compound, case, theory, remark, result
the reaction RhO(hfac)* → RhO* + hfac* on Rh(211), hfac: hexafluoroacetylacetonate, optB88-vdW//rev-vdW-DF2, this method puts whole depositions too far uphill, "energy change of the surface reaction, each species adsorbed on its own -0.10 eV"
reaction Al(CH3)3* → Al(CH3)2* + CH3* on Al/Ni-terminated NiAl(110) precovered with 7.5 Cl per nm², 0.94 nm² cell, rev-vdW-DF2, "this method puts whole depositions too far uphill; the layer rearranges into a higher form than its reference, and a lower one may exist", "energy change of the surface reaction, each species adsorbed on its own -0.61 eV"
Al(C2H5)F2* → Al(C2H5)F* + F* on Al/Co-terminated CoAl(110), -, r2SCAN+rVV10//rev-vdW-DF2, this method puts whole depositions too far uphill; the slab's lower magnetic state isn't used, "energy change of the surface reaction, each species adsorbed on its own 0.47 eV"
hydroxylated monoclinic HfO2(001) with 7.6×10¹⁴ cm⁻² bridging OH groups, "reaction O-H* + O-MoO2Cl* → (O)2MoO2* + HCl (later ligand exchange; following O-H* + MoO2Cl2 → O-MoO2Cl* + HCl; the grafted Mo is bonded to two O and one OH of the surface), 1.06 nm² cell", rev-vdW-DF2//r2SCAN+rVV10, not checked against measurements, energy of reaction to the separated products 1.57 eV; reaction energy to the separated products at the best site found 1.19 eV
AlHCl* → AlCl* + H* on W(110), -, rev-vdW-DF2, this method puts whole depositions too far uphill, "energy change of the surface reaction, each species adsorbed on its own -0.16 eV"
Ta(NH2)Br(ads) → TaBr(ads) + NH2(ads) on ε-TaN(10-11) (N termination), -, RPBE//rev-vdW-DF2, this method puts whole depositions too far uphill, "energy change of the surface reaction, each species adsorbed on its own -0.06 eV"
glassy SiO_x at x = 1.5 (Si44O66 structural model), "reaction Si-Si + HF → Si-F + H-Si of one molecule with one Si-Si bond, at one 2.32 Å bond picked as typical, with the attacked Si bonded to 3 O and 1 Si, and the leaving Si to 2 O and 2 Si at angles of 97°, 109° and 130° to the bond", r2SCAN on r2SCAN+rVV10 geometries, the same calculation in r2SCAN+rVV10 missed its lab check on reaction energies; the glass is a bond-switching model, reaction energy relative to the gas-phase molecule and the pristine glass (negative = exothermic) -0.48 eV
conversion of surface-bound Al(CH3)2 and MoO2Cl2 into surface-bound Al(CH3)2Cl and MoO2Cl on Mo(111), -, r2SCAN+rVV10//rev-vdW-DF2, this method puts whole depositions too far uphill, "energy change of the surface reaction, each species adsorbed on its own -0.61 eV"
dissociation of adsorbed cyclo[CH2CH2CH2CH2CH2CH] into cyclo[CH2CH2CH2CH2CHCH]* and H* on N/Ti-terminated TiN(100), -, r2SCAN+rVV10//rev-vdW-DF2, not checked against measurements, "energy change of the surface reaction, each species adsorbed on its own 0.69 eV"
reaction Ta((CH3)3CN)(N(CH3)2)3* → Ta((CH3)3CN)(CH3NCH2)(N(CH3)2)2* + H* on Al-terminated Al3Ta(110), -, RPBE//rev-vdW-DF2, this method puts whole depositions too far uphill, "energy change of the surface reaction, each species adsorbed on its own 0.14 eV"
Ge(110) surface with all other surface sites capped by H, "reaction CH3* + H* → CH4(g) (recombinative desorption) at two bonded surface atoms (Ge-CH3 and Sn-H), 1.36 nm² cell", r2SCAN+rVV10, not checked against measurements; the surface rearranged as it relaxed, "energy of reaction to the separated products 0.56 eV; ΔE_r to the adsorbed product state, prior to desorption 0.41 eV; desorption energy E_des (gaseous product) 0.15 eV"
"cleavage of fluorine from surface-bound TaF5, with TaF4 and F both staying adsorbed, on TaSi2(10-12) terminated by silicon", -, RPBE//rev-vdW-DF2, this method puts whole depositions too far uphill, "energy change of the surface reaction, each species adsorbed on its own -0.35 eV"
"Si0.5Ge0.5(100)-(2×1), with one Cl on each dimer atom", "reaction Cl* + Ge2H6 → H* + GeH2(GeH3)Cl, 1.22 nm² cell", r2SCAN+rVV10, not checked against measurements; one random arrangement of the alloy, "reaction energy before product desorption, relative to the separated reactants 0.04 eV; overall reaction energy, separated reactants to separated products 0.23 eV; desorption energy E_des of the gas-phase product 0.19 eV"
reaction CpH* → (Cp)* + H* on Sc/Si-terminated ScSi(010) (axes c < a < b), -, RPBE//rev-vdW-DF2, not checked against measurements, "energy change of the surface reaction, each species adsorbed on its own -1.17 eV"
amorphous MoO3 with 4.1 OH per nm² (a model of molybdenum's native oxide), "reaction O-H* + HfCl4 → O-HfCl3* + HCl at a full inhibitor layer of (dimethylamino)trimethylsilane (bound by SiMe3(NMe2) + H* → SiC3H9* + C2H7N; 2.7 per nm²), 1.46 nm² cell", r2SCAN+rVV10, "not checked against measurements; a surface atom is drawn up, over an unknown barrier; one patch of a glass that a learned potential made", "overall reaction energy, separated reactants to separated products 0.29 eV"
scission of AlCl2I* into AlClI* and Cl* on γ-TiAl(110) terminated by Al, -, RPBE//rev-vdW-DF2, this method puts whole depositions too far uphill, "energy change of the surface reaction, each species adsorbed on its own 0.06 eV"